| crystal | space group | case | theory | remark | workfunction [eV] | observed |
|---|---|---|---|---|---|---|
| (0001)-oriented Pd3In surface | P63/mmc, hexagonal | 6.8 Å slab | HSE06 | - | 4.8 | - |
| HfTi2Sb | - | (001) film, about 8 Å thick (on the ordered crystal's own axes) | r²SCAN | - | 4.0 | - |
| (1 0 0)-oriented PdZn3 surface | I4/mmm, tetragonal | 7.4 Å slab | HSE06 | - | 4.3 | - |
| NbO2 (niobium(IV) oxide) | P-1, triclinic | (1 0 0) facet, 8.3 Å slab | vdW-DF2 | - | 4.6 | - |
| (10-10)-oriented Sc4Zn3Si surface | R-3m, rhombohedral | 5.4 Å slab | r²SCAN+D3(BJ) | - | 3.4 | - |
| Ir2Pt | - | (010)-oriented film, ~12 Å thick, outermost Ir replaced by Rh | r²SCAN | - | 5.4 | - |
| RuAgCu2 | - | (11-20)-oriented film, ~8 Å thick, outermost Ag replaced by Rh | HSE06 | - | 4.5 | - |
| (0 1 0)-oriented Ti5TaCo6 surface | Cmmm, orthorhombic | 18.8 Å slab | r²SCAN | doubtful | 4.2 | - |
| CaNi2Ga2 | P4/nmm | (100) surface, 8.2 Å film | rev-vdW-DF2 | - | 4.1 | - |
| Ta2Al3 | - | (100) film, about 9 Å thick, with Cu for the outermost Al | GGA-PBEsol | - | 4.2 | - |
| LaScAgGa | - | (110)-oriented film, ~13 Å thick, outermost Ga replaced by Sn | GGA-PBEsol | - | 3.3 | - |
| (1 1 0)-oriented MnAgAl2 surface | P4/mmm, tetragonal | 7.9 Å slab | GGA-PBEsol | - | 4.7 | - |
| (11-20)-oriented NiAuSnSb surface | P3m1, trigonal | 6.2 Å slab | GGA-PBEsol | - | 4.7 | - |
| (0 1 0)-oriented TiNb2Mo3 surface | Amm2, orthorhombic | 11.4 Å slab | vdW-DF3-opt2 | - | 4.8 | - |
| (0 1 0)-oriented Ti2NbAl3 surface | Cmmm, orthorhombic | 11.9 Å slab | HSE06 | - | 4.0 | - |
| WMo2CrN4 | P-6m2 | (11-20) surface, 7.0 Å film | LDA | - | 4.4 | - |
| (1 0 1)-oriented Au5Zn4Ge surface | P4/mmm, tetragonal | 9.4 Å slab | GGA-PBEsol | - | 4.3 | - |
| (1 0 0)-oriented Ni7Al surface | I4/mmm, tetragonal | 7.0 Å slab | HSE06 | doubtful: the cells may be in different spin or electronic states, so their differences needn't come from the stated change | 4.5 | - |
| (1 1 0)-oriented MgTiAu4 surface | P4/mmm, tetragonal | 7.2 Å slab | HSE06 | - | 4.5 | - |
| AuSnAs | - | (11-20)-oriented film, thickness ≈ 8 Å, indices referred to the ordered cell | GGA-PBEsol | - | 4.6 | - |
| (0 1 0)-oriented Sn2Si3C4Ge surface | Imm2, orthorhombic | 6.9 Å slab | r²SCAN+SOC | - | 4.9 | - |
| (1 0 0)-oriented SrPdZnGe2 surface | I-4m2, tetragonal | 6.4 Å slab | HSE06 | - | 3.8 | - |
| (1 0 1)-oriented Zr4PtGa surface | P4/mcc, tetragonal | 6.3 Å slab | GGA-PBEsol | - | 3.8 | - |
| Hf2NiCu3Ga2 | P3m1 | (11-20) surface, 10.3 Å film | r²SCAN | - | 4.7 | - |
| (1 1 0)-oriented AuSb surface | Fm-3m, cubic | 4.0 Å slab | HSE12s | - | 4.4 | - |
| (0 0 1)-oriented Ta10Nb surface | C2/m, monoclinic | 21.3 Å slab | SG4 | - | 3.7 | - |
| (10-10)-oriented Hf3PdNi2Al3 surface | P-62m, hexagonal | 18.0 Å slab | GGA-PBEsol | - | 4.0 | - |
| VO2 | Cmcm | (110) surface, 9.3 Å film | GGA-PBEsol | - | 4.6 | VO2 (P21/c): work function = 4.81 eV |
| (11-20)-oriented In4GaTe3Se2 surface | R-3m, rhombohedral | 4.2 Å slab | HSE06 | - | 4.7 | - |
| Zr3RuFe2 | P4/mmm | (101) surface, 6.0 Å film | HSE06 | doubtful | 3.7 | - |
| Ta2Ru3IrAl2 | P4mm | (110) surface, 8.7 Å film | HSE06 | - | 4.7 | - |
| (1 0 0)-oriented La2Ir2Pt2P3 surface | I-4m2, tetragonal | 8.2 Å slab | SOGGA | - | 4.0 | - |